Computed values

With PBEsol, we obtain for the band of the C-C stretch of CH bonded to two C and Hf (mixed with the bend of CH bonded to two C and Hf; the higher in wavenumber of 2 such; 4 modes per cell) at the reacting site after the step O-H* + HfCp2Cl2 → O-Hf(C5H5)2Cl* + HCl on α-cristobalite SiO2(101) with 4.9 single silanols per nm² (1.6 nm² cell) (remark: not checked against measurements; the product may have lower forms; rough, from few k-points) an integrated IR absorption intensity per cell, summed over both in-plane polarisations of 4.5 km/mol.